DFT results

| Compound | Symmetry | Method | Remark | Result |
|---|---|---|---|---|
| CsF<sub>6</sub>Fe | R-3m, rhombohedral | HSE06 | - | hole mass (harmonic mean over directions) 6.015 m_e |
| CuGaSiSe4 | I-4 | PBEsol | - | hole mass (harmonic mean over directions) 0.341 m_e; shear modulus (Hill average) 25.97 GPa; Young's modulus (Hill average) 65.14 GPa; elastic constant C11 67.90 GPa; elastic constant C12 23.36 GPa |
| scandium aluminate (ScAlO<sub>3</sub>) | P2<sub>1</sub>/m, monoclinic | r²SCAN | doubtful | hole mass (harmonic mean over directions) 2.259 m_e |
| BaSrAsI | R3m | PBEsol | doubtful | hole mass (harmonic mean over directions) 0.703 m_e |
| Cd5STe2Se2 | P1 | r²SCAN | - | hole mass (harmonic mean over directions) 0.261 m_e; highest zone-centre vibration of the computed cell 256.2 cm⁻¹; energy of mixing from Cd5STe4 and Cd5SSe4 in the I-4 structure 6.173 meV/atom |
| BaO<sub>9</sub>Sr<sub>2</sub>Zr<sub>3</sub> | P4/mmm, tetragonal | mBEEF | doubtful | hole mass (harmonic mean over directions) 1.397 m_e |
| As<sub>4</sub>BeGe<sub>2</sub>Mg | I-4, tetragonal | rSCAN | - | hole mass (harmonic mean over directions) 0.206 m_e |
| AgAlSSe | I2<sub>1</sub>2<sub>1</sub>2<sub>1</sub>, orthorhombic | PBEsol | doubtful | hole mass (harmonic mean over directions) 0.538 m_e |
| MgPb<sub>2</sub>S<sub>5</sub>Sn<sub>2</sub> | Imm2, orthorhombic | r²SCAN | doubtful: the gap is so narrow that the bands may be inverted | hole mass (harmonic mean over directions) 0.240 m_e |
| Cd<sub>3</sub>S<sub>2</sub>Se<sub>4</sub>Zn<sub>3</sub> | P3m1, trigonal | optB86b-vdW+U | - | hole mass (harmonic mean over directions) 0.298 m_e |
| Al<sub>2</sub>AsCd<sub>4</sub>N<sub>8</sub>P | Pm, monoclinic | mBJ | doubtful | hole mass (harmonic mean over directions) 1.651 m_e |
| AgCd<sub>2</sub>CuLa<sub>2</sub>P<sub>4</sub> | Cm, monoclinic | WC | doubtful: the gap is so narrow that the bands may be inverted | hole mass (harmonic mean over directions) 0.269 m_e |